First-principles data

Al3BO6 (space group Pnma) by HSE06 → atomic volume 8.2 Å³ per atom
Zn₃SeS₂ (space group Cc) by r²SCAN → calculated density 4.56 g/cc, energy relative to competing phases 6 meV atom⁻¹, atomisation energy per atom 3.07 eV/atom